DFT results

* B-type Y<sub>2</sub>O<sub>3</sub>, (001) facet, 22.5 Å slab: r²SCAN+rVV10 valence band maximum below the vacuum level 2.58 eV
* ScGaAl<sub>2</sub>O<sub>6</sub> (P-3m1), (10-10) facet, 10.9 Å slab: GGA-PBEsol valence band maximum below the vacuum level 6.10 eV
* ZrWMoS<sub>6</sub>, ultrathin sheet: mBEEF valence band maximum below the vacuum level 6.55 eV
* Cu2HfS2Se (C2/m), (001) surface, 13.3 Å film: HSE12 valence band maximum below the vacuum level 5.26 eV
* Al<sub>2</sub>S<sub>3</sub> (C2/m), (100) facet, 22.3 Å slab: HSE valence band maximum below the vacuum level 6.86 eV
* Rb<sub>2</sub>K<sub>2</sub>OBr<sub>2</sub> (I4/mmm), (001) facet, 8.6 Å slab: HISS valence band maximum below the vacuum level 3.84 eV
* HgAsP (R3m), (11-20) facet, 5.2 Å slab: v2-sregTM valence band maximum below the vacuum level 4.72 eV
* Cd<sub>3</sub>Zn<sub>2</sub>S<sub>5</sub> (Imm2), (100) facet, 4.0 Å slab: HSE12s valence band maximum below the vacuum level 6.75 eV